Computed values

formula & case & method & remark & length of the new In-O bond in the product [Å] \\
\hline
hydroxylated bixbyite In$_{2}$O$_{3}$(111) with 3.4 bridging OH/nm² & reaction O-H* + InMe3 → O-InMe2* + CH4 (first ligand exchange), 1.78 nm² cell & r²SCAN+rVV10 & - & 2.27 \\
hydroxylated wurtzite ZnO(0001) (5.6 bridging OH nm⁻²) & reaction O-H* + InEt3 → O-InEt2* + C2H6 (first ligand exchange), 1.08 nm² cell & r²SCAN+rVV10 & the polar slab has an unscreened field & 2.14 \\
hydroxylated rutile SnO$_{2}$(110) at terminal and bridging OH coverages of 4.7 and 4.7 per nm² & reaction O-H* + In(NMe2)3 → O-In(NMe2)2* + HNMe2 (first ligand exchange), 1.29 nm² cell & r²SCAN+rVV10 & sensitive to the slab's thickness & 2.13 \\